DFT results

* amorphous SiO2 with 4.1 OH per nm², reaction O-H* + MoOCl4 → O-MoOCl3* + HCl at a full inhibitor layer of trimethoxy(propyl)silane (bound by Si(nPr)(OMe)3 + H* → SiC5H13O2* + CH4O; 2.8 per nm²), less one molecule per cell,, 1.45 nm² cell, gas at 10 Pa: transition-state theory on r2SCAN+rVV10 (remark: not checked against measurements; one patch of a glass that a learned potential made; the slab has a lower form; with estimated vibrations) Arrhenius activation energy E_a with the adsorbed state as initial state, T = 400 °C 0.68 eV, log10 of the frequency factor for reaction of the adsorbed molecule in s⁻¹ at 400 °C 11.8, decadic logarithm of the rate coefficient in s⁻¹ for reaction out of the adsorbed state at 400 °C 6.7, log k_b (base 10, backward reaction, s⁻¹) at 400 °C 9.8, k_B T² d ln k_des/dT for the gaseous product at 400 °C 0.66 eV, log10 of the product desorption prefactor in s⁻¹ (400 °C) 15.7